Calculated properties

triclinic CaAl2SeTe3 (P1, #1) / DFT (PBEsol) / calculated density 4.338 g/cm³ / nearest-neighbor distance averaged over all atoms 2.559 Å / lattice constant a 6.433 Å / b 6.598 Å / c 6.660 Å
monoclinic AuAsTe4 (C2/m, #12), -1.5% [100] uniaxial strain / DFT (PBEsol) (remark: without LO-TO splitting) / highest Γ-point phonon frequency 160 cm-1
antiperovskite La3AlN (Pm-3m) / DFT (PBEsol) / ΔH_f -0.81 eV/atom
tetragonal Ta5Rh (P4/mmm, #123), (001)-plane biaxial strain: +2%, cell clamped out of plane / HSE12 / density of electronic states g(E) within roughly 0.2 eV on either side of the Fermi level 0.628 states/eV per atom / energy relative to the unstrained structure 21.47 meV atom⁻¹ / half-trace of the in-plane stress tensor (compression negative) 9.509 GPa
orthorhombic FeCd2 (Cmcm, #63) / DFT (LDA) / density of electronic states g(E) within roughly 0.2 eV on either side of the Fermi level 0.595 states/eV per atom / spin polarization ratio near the Fermi energy -45.13 % / largest on-site spin moment 2.482 Bohr magnetons
zinc-blende CdSe (F-43m) / DFT (PBEsol) / lattice constant a 6.090 Å / calculated density 5.629 g/cm³ / nearest-neighbor distance averaged over all atoms 2.637 Å / average distance between Se and its 4 nearest neighbours 2.637 Å; vs measured: a = 6.05 Å (β (cubic)), density 5.66 g/cm³ (zinc blende)
tetragonal cadmium oxide (I4/m, #87) / DFT (PBEsol) / lowest zone-centre optic mode frequency (negative when imaginary) 34.78 cm-1
2H-molybdenum ditelluride, -1.5% [1-100] uniaxial strain / DFT (LDA) / energy relative to the unstrained structure 2.285 meV atom⁻¹ / σ_uniaxial (tensile > 0) -2.025 GPa
monoclinic MnFe2Pt3 (P2/m, #10) / DFT (LDA) (remark: not the ground state) / theoretical VBM–CBM gap 0.00 eV
tetragonal WNi6Zn (P4/mmm, #123) / DFT (r2SCAN) / lattice constant a 3.574 Å / c 7.056 Å / calculated density 11.08 g/cm³ / nearest-neighbor distance averaged over all atoms 2.506 Å / min. Ni–1NN distance 2.502 Å / maximum first-shell Ni–neighbour separation r_max 2.528 Å
triclinic K4H4TeS3 (P1, #1) / hybrid DFT (HSE06) / ΔH_f -0.63 eV/atom
rhombohedral SrSc2HfO6 (R3, #146) / DFT (r2SCAN) / calculated density 5.828 g/cm³ / nearest-neighbor distance averaged over all atoms 2.095 Å / lattice constant a 5.534 Å / c 14.57 Å / average distance from the Sc site to its 6 nearest neighbors 2.129 Å
Cs4Br2IClF4 (Amm2) / hybrid DFT (HSE06) / theoretical VBM–CBM gap 3.71 eV
monoclinic SnGeSe4 (C2/m, #12), +0.75% isotropic strain within the (100) plane / r2SCAN+D3(BJ) / energy relative to the unstrained structure 1.209 meV atom⁻¹ / half-trace of the in-plane stress tensor (compression negative) 1.041 GPa
TiAl3-type Pd3In (I4/mmm), +2% biaxial strain in the (110) plane / DFT (r2SCAN) / out-of-plane strain ε_⊥ for the (110) orientation -2.102 %
half-Heusler ScPdSb (F-43m, #216), +0.5% isotropic strain within the (001) plane / HSE12 / theoretical smallest direct gap 1.550 eV